AgCu3 in I4/mmm, no. 139, at the lattice parameters of Cu3In
functional: DFT (r2SCAN)
remark: without LO-TO splitting
highest phonon wavenumber at q = 0 (without LO–TO splitting): 193 1/cm